Calculations on Au incorporated on the In sublattice in InN with r²SCAN yield a closest gold–nitrogen distance, charge state +2 of 2.01 Å, a distance of the Au atom from the lattice site, charge +2 of 0.75 Å, a closest gold–nitrogen distance, charge state +1 of 2.16 Å and a distance of the Au atom from the lattice site, charge +1 of 0.01 Å.